DFT results

| Crystal | Space group | Functional | Result |
|---|---|---|---|
| HfTi2Ta2N5 | R-3m | PET-OMat-S (machine-learned potential) | bulk modulus B<sub>0</sub> 281 GPa |
| monoclinic CdBe<sub>2</sub>S<sub>3</sub> | Cc | DFT-HSE06 | formation enthalpy -0.97 eV atom⁻¹ |